LAK with a full core hole on r²SCAN geometries predicts that an O atom (neighbours Ga at 1.83 Å (which has 4 O), Zn at 2.00 Å (4 O), In at 2.05 Å (4 O)) in InGaZnO4 in the amorphous phase (no defects, quench no. 7, restructured to lower energy, spectral broadening 1 eV, energy calibration based on the experimental peak position of ZnO) (remark: such values missed their lab check; a learned potential made the glass) has an onset of the O K-edge absorption (where the cross-section reaches 0.25 Mb) of 531.68 eV, a centroid of the O K-edge absorption (over 528 to 548 eV) of 538.41 eV, a peak energy of the O K-edge absorption (1st of 3 peaks) of 534.3 eV, a peak energy of the O K-edge absorption (2nd of 3 peaks) of 536.4 eV and a peak energy of the O K-edge absorption (3rd of 3 peaks) of 544.9 eV.